Simulation summary

transition-state theory on r²SCAN+rVV10 run on bare TiN(100), reaction Ru(cymene)(chd) → Ru(cymene)* + chd* (Ru(cymene)(chd) = (1,3-cyclohexadiene)(p-cymene)ruthenium) at a full inhibitor layer of acetylacetone (enol) (bound by Hacac → C5H7O2* + ½ H2; 3.4 per nm²), 1.78 nm² cell, gas at 10 Pa (remark: not checked against measurements; a surface atom is drawn up, over an unknown barrier; from a constrained structure, not a true saddle; its electronic state is in doubt; with estimated vibrations) finished: log10 of the prefactor of the reaction from the adsorbed state in s⁻¹ (250 °C) = 12.6, log10 of the rate constant of the reaction from the adsorbed state in s⁻¹ (250 °C) = -55.1
transition-state theory on r²SCAN+rVV10 run on bare Cu(111) surface, reaction [C5H9O2]* + Ru(tmm)(CO)3 → [C5H9O2]Ru(tmm)(CO)2* + CO (Ru(tmm)(CO)3 = tricarbonyl(trimethylenemethane)ruthenium) at a full inhibitor layer of pivalic acid (bound by tBuCOOH → C5H9O2* + ½ H2; 3.4 per nm²), 1.48 nm² cell, gas at 10 Pa (remark: not checked against measurements; a higher saddle may lie on the way; an unconfirmed saddle; with estimated vibrations) finished: log10 of the prefactor of the reaction from the adsorbed state in s⁻¹ (250 °C) = 12.6, log10 of the rate constant of the reaction from the adsorbed state in s⁻¹ (250 °C) = -13.5
transition-state theory on r²SCAN+rVV10 run on disordered RuO2 layer on Ru(0001), with 3.8 OH per nm² (a model of ruthenium's native oxide), reaction Ru(tmm)(CO)3 → Ru(tmm)(CO)2* + CO (Ru(tmm)(CO)3 = tricarbonyl(trimethylenemethane)ruthenium) at a full inhibitor layer of butanethiol (bound by BuSH + OH* → C4H9S* + H2O; 3.8 per nm²), 1.57 nm² cell, gas at 10 Pa (remark: not checked against measurements; a higher saddle may lie on the way; from a constrained structure, not a true saddle; one patch of a glass that a learned potential made; other bonds change too; the true top may be higher; with estimated vibrations) finished: log10 of the prefactor of the reaction from the adsorbed state in s⁻¹ (250 °C) = 12.8
transition-state theory on r²SCAN+rVV10 run on bare Ru(0001), reaction [C4H8S]H* + RuO4 → [C4H8S]ORuO2(OH)* at a full inhibitor layer of butanethiol (bound by BuSH → C4H9S* + ½ H2; 5.7 per nm²), 1.57 nm² cell, gas at 10 Pa (remark: not checked against measurements; each molecule is taken to wait as the bound ion; the adsorbed precursor is ionized, so this holds only at about one per cell; with estimated vibrations) finished: log10 of the prefactor of the reaction from the adsorbed state in s⁻¹ (250 °C) = 10.9, log10 of the rate constant of the reaction from the adsorbed state in s⁻¹ (250 °C) = -1.7
transition-state theory on r²SCAN+rVV10 run on amorphous SiO2 with 4.1 OH per nm², reaction O-[C6H15Si]* + HfCl4 → O-HfCl3* + [C6H15Si]Cl at a full inhibitor layer of (tert-butyl)(dimethylamino)dimethylsilane (bound by SiMe2(tBu)(NMe2) + H* → SiC6H15* + C2H7N; 2.1 per nm²), 1.45 nm² cell, gas at 10 Pa (remark: not checked against measurements; one patch of a glass that a learned potential made; the slab has a lower form; with estimated vibrations) finished: log10 of the prefactor of the reaction from the adsorbed state in s⁻¹ (250 °C) = 13.1, log10 of the rate constant of the reaction from the adsorbed state in s⁻¹ (250 °C) = -10.4
transition-state theory on r²SCAN+rVV10 run on amorphous HfO2 with 6.7 OH per nm², reaction O-H* + HfCpCl3 → O-Hf(C5H5)Cl2* + HCl (HfCpCl3 = trichloro(cyclopentadienyl)hafnium) at a full inhibitor layer of acetylacetone (enol) (bound by Hacac + OH* → C5H7O2* + H2O; 3.3 per nm²), 1.19 nm² cell, gas at 10 Pa (remark: not checked against measurements; a surface atom is drawn up, over an unknown barrier; an unconfirmed saddle; one patch of a glass that a learned potential made; with estimated vibrations) finished: log10 of the prefactor of the reaction from the adsorbed state in s⁻¹ (250 °C) = 11.1, log10 of the rate constant of the reaction from the adsorbed state in s⁻¹ (250 °C) = -10.0
transition-state theory on r²SCAN+rVV10 run on bare W(110) surface, reaction [C5H14NSi]* + ZrCp(NMe2)3 → NMe2* + [C5H14NSi]Zr(C5H5)(NMe2)2* (ZrCp(NMe2)3 = (cyclopentadienyl)tris(dimethylamido)zirconium) at a full inhibitor layer of (dimethylamino)trimethylsilane (bound by SiMe3(NMe2) → SiC5H14N* + ½ H2; 2.0 per nm²), 1.48 nm² cell, gas at 10 Pa (remark: not checked against measurements; from a constrained structure, not a true saddle; with estimated vibrations) finished: log10 of the prefactor of the reaction from the adsorbed state in s⁻¹ (250 °C) = 8.0, log10 of the rate constant of the reaction from the adsorbed state in s⁻¹ (250 °C) = -20.6
transition-state theory on r²SCAN+rVV10 run on Si0.5Ge0.5(100) surface with each dimer's Si bearing OH and its Ge bearing H, on alternate sides of the dimer row, reaction O-[C3H9Si]* + Ru(EtCp)2 → O-Ru(EtCp)* + [C3H9Si]EtCp (Ru(EtCp)2 = bis(ethylcyclopentadienyl)ruthenium) at a full inhibitor layer of (dimethylamino)trimethylsilane (bound by SiMe3(NMe2) + H* → SiC3H9* + C2H7N; 3.3 per nm²), 1.22 nm² cell, gas at 10 Pa (remark: not checked against measurements; from a constrained structure, not a true saddle; one random arrangement of the alloy; with estimated vibrations) finished: log10 of the prefactor of the reaction from the adsorbed state in s⁻¹ (250 °C) = 13.5, log10 of the rate constant of the reaction from the adsorbed state in s⁻¹ (250 °C) = -51.5
transition-state theory on r²SCAN+rVV10 run on hydroxylated rutile SnO2(110) (4.7 terminal and 4.7 bridging OH per nm²), reaction O-[C3H9Si]* + MoCl5 → O-MoCl4* + [C3H9Si]Cl at a full inhibitor layer of (dimethylamino)trimethylsilane (bound by SiMe3(NMe2) + H* → SiC3H9* + C2H7N; 2.3 per nm²), 1.29 nm² cell, gas at 10 Pa (remark: not checked against measurements; from a constrained structure, not a true saddle; sensitive to the slab's thickness; with estimated vibrations) finished: log10 of the prefactor of the reaction from the adsorbed state in s⁻¹ (400 °C) = 12.4, log10 of the rate constant of the reaction from the adsorbed state in s⁻¹ (400 °C) = -8.5
transition-state theory on r²SCAN+rVV10 run on amorphous TiO2 with 4.1 OH per nm², carrying the product of O-H* + Mo(NtBu)2(NMe2)2 → O-Mo(NtBu)2(NMe2)* + HNMe2, reaction Mo(NtBu)2(NMe2)* + H2 → MoH(NtBu)(NHtBu)(NMe2)* (with further changes of bonds), 1.46 nm² cell, gas at 10 Pa (remark: not checked against measurements; one patch of a glass that a learned potential made; other bonds change too; the precursor's own reaction is doubtful; with estimated vibrations) finished: log10 of the prefactor of the reaction from the adsorbed state in s⁻¹ (250 °C) = 11.7, log10 of the rate constant of the reaction from the adsorbed state in s⁻¹ (250 °C) = 5.9
transition-state theory on r²SCAN+rVV10 run on bare Pt(111) surface, reaction Hf(NMe2)4 → Hf(NMe2)3* + NMe2* (Hf(NMe2)4 = tetrakis(dimethylamido)hafnium) at a full inhibitor layer of pyridine (bound by pyridine → C5H4N* + ½ H2; 4.2 per nm²), less one molecule per cell,, 1.67 nm² cell, gas at 10 Pa (remark: not checked against measurements; from a constrained structure, not a true saddle; with estimated vibrations) finished: log10 of the prefactor of the reaction from the adsorbed state in s⁻¹ (250 °C) = 7.9, log10 of the rate constant of the reaction from the adsorbed state in s⁻¹ (250 °C) = -15.4
transition-state theory on r²SCAN+rVV10 run on (110)-oriented Mo with a (2×1) superstructure of O in threefold hollows (one O per two surface Mo atoms), reaction [C4H9S]* + MoCl5 → Cl* + [C4H9S]MoCl4* at a full inhibitor layer of butanethiol (bound by BuSH → C4H9S* + ½ H2; 5.0 per nm²), less one molecule per cell,, 1.82 nm² cell, gas at 10 Pa (remark: not checked against measurements; each molecule is taken to wait as the bound ion; from a constrained structure, not a true saddle; the adsorbed precursor is ionized, so this holds only at about one per cell; the reference layer relaxed to a lower form; the top may be a constrained point on the way into the layer; with estimated vibrations) finished: log10 of the prefactor of the reaction from the adsorbed state in s⁻¹ (400 °C) = 12.3, log10 of the rate constant of the reaction from the adsorbed state in s⁻¹ (400 °C) = 10.1
transition-state theory on r²SCAN+rVV10 run on 4H-SiC(0001):H (one Si–H bond per topmost Si), reaction RuO4 → RuO3(H)* + O(H)* (in which its Ru-O bond parts, with what it took from the surface in brackets), 0.98 nm² cell, gas at 10 Pa (remark: this method missed its lab check on sticking probabilities; on the hexagonally stacked one of this polytype's two terraces) finished: log10 of the prefactor of the reaction from the adsorbed state in s⁻¹ (250 °C) = 12.0, log10 of the rate constant of the reaction from the adsorbed state in s⁻¹ (250 °C) = 7.8
transition-state theory on r²SCAN+rVV10 run on Mo native oxide, modeled as a-MoO3 with 4.1 OH/nm², reaction O-[C3H9Si]* + MoCl5 → O-MoCl4* + [C3H9Si]Cl at a full inhibitor layer of (dimethylamino)trimethylsilane (bound by SiMe3(NMe2) + H* → SiC3H9* + C2H7N; 2.7 per nm²), 1.46 nm² cell, gas at 10 Pa (remark: not checked against measurements; an unconfirmed saddle; one patch of a glass that a learned potential made; with estimated vibrations) finished: log10 of the prefactor of the reaction from the adsorbed state in s⁻¹ (400 °C) = 13.2, log10 of the rate constant of the reaction from the adsorbed state in s⁻¹ (400 °C) = -8.4
transition-state theory on r²SCAN+rVV10 run on native oxide of Co metal (wurtzite CoO(0001) model, 5.7 bridging OH groups per nm²), reaction HfCl4 → HfCl3* + Cl* at a full inhibitor layer of butanethiol (bound by BuSH + OH* → C4H9S* + H2O; 5.7 per nm²), less one molecule per cell,, 1.40 nm² cell, gas at 10 Pa (remark: not checked against measurements; from a constrained structure, not a true saddle; the top may be a constrained point on the way into the layer; the top of the way in, as none of the reaction's own was located; with estimated vibrations) finished: log10 of the prefactor of the reaction from the adsorbed state in s⁻¹ (250 °C) = 13.5, log10 of the rate constant of the reaction from the adsorbed state in s⁻¹ (250 °C) = -1.8
transition-state theory on r²SCAN+rVV10 run on amorphous Al2O3 with 7.2×10¹⁴ OH/cm², reaction O-H* + MoO2(acac)2 → O-MoO2(acac)* + Hacac (MoO2(acac)2 = bis(acetylacetonato)dioxomolybdenum) at a full inhibitor layer of aniline (bound by aniline + OH* → C6H6N* + H2O; 4.5 per nm²), 1.11 nm² cell, gas at 10 Pa (remark: not checked against measurements; a surface atom is drawn up, over an unknown barrier; crowded by its periodic images; from a constrained structure, not a true saddle; one patch of a glass that a learned potential made; the slab has a lower form; with estimated vibrations) finished: log10 of the prefactor of the reaction from the adsorbed state in s⁻¹ (250 °C) = 10.1, log10 of the rate constant of the reaction from the adsorbed state in s⁻¹ (250 °C) = -38.6
transition-state theory on r²SCAN+rVV10 run on wurtzite-phase ZnO(0001) hydroxylated to a coverage of 5.6 bridge-bonded OH per nm², reaction Ru(EtCp)2 → Ru(EtCp)* + EtCp* (Ru(EtCp)2 = bis(ethylcyclopentadienyl)ruthenium) at a full inhibitor layer of (dimethylamino)trimethylsilane (bound by SiMe3(NMe2) + H* → SiC3H9* + C2H7N; 2.8 per nm²), 1.44 nm² cell, gas at 10 Pa (remark: not checked against measurements; from a constrained structure, not a true saddle; other bonds change too; the polar slab has an unscreened field; with estimated vibrations) finished: log10 of the prefactor of the reaction from the adsorbed state in s⁻¹ (250 °C) = 13.6, log10 of the rate constant of the reaction from the adsorbed state in s⁻¹ (250 °C) = -40.2
transition-state theory on r²SCAN+rVV10 run on (110)-oriented silicon terminated with one hydrogen per topmost surface atom, reaction Si-H* + HfCl4 → Si-HfCl3* + HCl, 1.25 nm² cell, gas at 10 Pa (remark: this method missed its lab check on sticking probabilities; with estimated vibrations) finished: log10 of the prefactor of the reaction from the adsorbed state in s⁻¹ (250 °C) = 11.9, log10 of the rate constant of the reaction from the adsorbed state in s⁻¹ (250 °C) = -8.3